Calculations on the Al 2p core level of ordered Ga0.25Al1.75O3 (R-3) (reference: aluminium, in space group 225) with DFT (r2SCAN) yield a binding energy with respect to the top of the valence band of 71.88 eV, a core-level binding energy shift of -0.82 eV, an initial-state term of the binding energy shift ΔEB of -3.27 eV and a screening contribution to the core-level shift of 2.45 eV.
With hybrid DFT (HSE06), we obtain for the In 3d5/2 core level of ordered In0.25Ga0.75As (P-43m) a binding energy with respect to the top of the valence band of 441.24 eV.
Calculations on the O 1s core level of Ba2BiCoO6 (I4/mmm) with hybrid DFT (HSE06) yield a binding energy with respect to the top of the valence band of 526.59 eV.
With DFT (r2SCAN), we obtain for the Ta 4f core level of Ta2W2O11 (R-3m) (reference: tantalum, in space group 229) a binding energy with respect to the top of the valence band of 23.62 eV, a core-level binding energy shift of 2.02 eV, an initial-state term of the binding energy shift ΔEB of 0.10 eV and a screening contribution to the core-level shift of 1.92 eV.
With DFT (r2SCAN), we obtain for the Ta 4f core level of LaTaO4 (Pbca) (reference: tantalum, in space group 229) a binding energy with respect to the top of the valence band of 23.43 eV, a core-level binding energy shift of 1.83 eV, an initial-state term of the binding energy shift ΔEB of -0.01 eV and a screening contribution to the core-level shift of 1.84 eV.
With hybrid DFT (HSE06), we obtain for the B 1s core level of α-B6O a binding energy with respect to the top of the valence band of 187.21 eV.
With DFT (r2SCAN), we obtain for the S 2p core level of BaCu3InS4 (Ama2) (reference: 2H-TaS2, in space group 194) a binding energy with respect to the top of the valence band of 161.82 eV, a core-level binding energy shift of 1.01 eV, an initial-state term of the binding energy shift ΔEB of 0.53 eV and a screening contribution to the core-level shift of 0.48 eV.
Calculations on the O 1s core level of BiFeO3 (R3m) with r2SCAN+U yield a binding energy with respect to the top of the valence band of 527.86 eV.
Calculations on the O 1s core level of layered LiNbO2 with hybrid DFT (HSE06) yield a binding energy with respect to the top of the valence band of 530.07 eV.
Calculations on the Se 3d core level of zinc-blende CdSe (reference: 2H-NbSe2, in space group 194) with DFT (r2SCAN) yield a binding energy with respect to the top of the valence band of 53.09 eV, a core-level binding energy shift of -0.01 eV, an initial-state term of the binding energy shift ΔEB of -0.65 eV and a screening contribution to the core-level shift of 0.63 eV.
Calculations on the Mo 3d5/2 core level of ordered W0.5Mo0.5S2 (Amm2) with hybrid DFT (HSE06) yield a binding energy with respect to the top of the valence band of 227.61 eV.
Calculations on the O 1s core level of Ba2SrWO6 (R-3) with hybrid DFT (HSE06) yield a binding energy with respect to the top of the valence band of 526.12 eV.
Calculations on the Ni 2p core level of SrNi2S4 (P21/m) (reference: NiAl, in space group 221) with DFT (r2SCAN) yield a binding energy with respect to the top of the valence band of 852.62 eV, a core-level binding energy shift of -0.18 eV, an initial-state term of the binding energy shift ΔEB of -0.63 eV and a screening contribution to the core-level shift of 0.45 eV.
Calculations on the Ca 2p3/2 core level of CaNi4O8 (R-3m) with hybrid DFT (HSE06) yield a binding energy with respect to the top of the valence band of 343.69 eV.
Calculations on the Ga 2p core level of Ga2GeO5 (Pnnm) (reference: gallium, in space group 64) with DFT (r2SCAN) yield a binding energy with respect to the top of the valence band of 1115.49 eV, a core-level binding energy shift of -0.91 eV, an initial-state term of the binding energy shift ΔEB of -3.28 eV and a screening contribution to the core-level shift of 2.37 eV.
With hybrid DFT (HSE06), we obtain for the Zr 3d5/2 core level of fluorite ZrO2 a binding energy with respect to the top of the valence band of 178.66 eV.